PbTcF$_{6}$ in #12 | r2SCAN | mean spins with what they induce (Tc) 3 μB
Na$_{3}$MnRh$_{3}$S$_{8}$ in #166 | r2SCAN | electron density of states mass 0.97 m_e | effective density of conduction states at 300 K 2.4e+19 per cm³ | distance to the next conduction band of its spin 0.29 eV | hole mass 2.2 m_e | hole density of states mass 4.0 m_e | effective density of valence states at 300 K 2e+20 per cm³
TaPd2Au in Pmmm | r2SCAN | interband ε2 (0.5 eV) 43 | interband ε2 (0.75 eV) 32 | interband ε2 (1 eV) 28 | interband ε2 (1.25 eV) 20 | interband ε2 (1.5 eV) 20 | interband ε2 (2 eV) 21
BaAl$_{3}$ in #194 | r2SCAN | unscreened plasma energy of free electrons 4.00 eV | least unscreened plasma energy over polarisations 2.35 eV | lowest plasmon 10.83 eV | sunlight absorbed by an opaque piece 44 % | daylight through a 10 nm film 27 % | width of hyperbolic range 0.02 eV
Mn3O(SeO3)3 in C2/m | r2SCAN+U | elastic constant (C44) 32.8 GPa | elastic constant (C55) 22.4 GPa | elastic constant (C66) 21.6 GPa | elastic constant (C15) -0.8 GPa | elastic constant (C25) 4.1 GPa | elastic constant (C35) -3.3 GPa
Ni$_{4}$CuZn$_{5}$ in #123 | r2SCAN | interband ε2 (3 eV) 7.8 | interband ε2 (5 eV) 7.2
CaNbF6 in C2 | r2SCAN | effective density of valence states at 300 K 8.9e+20 per cm³
GaSn$_{4}$Sb$_{5}$ in #160 | r2SCAN+rVV10 | distance to the next valence band 0.08 eV
Rb$_{2}$Al$_{2}$O(AsO$_{4}$)$_{2}$ in #2 | r2SCAN | electron mass (at 10° from a) 0.48 m_e | electron mass (at 22° from [111]) 0.49 m_e | electron mass (at 16° from [01−1]) 0.53 m_e
K$_{3}$LaF$_{7}$ in #8 | HSE06 | sizes of the largest moments within atomic spheres (F) 0.28 μB
HfCoPtIn in #216 | r2SCAN | states at Fermi level with spin-orbit coupling 0.25 per eV per atom
BaFe$_{2}$(P$_{2}$O$_{7}$)$_{2}$ in #2 | r2SCAN+U | mean spins with what they induce (Fe) 5 μB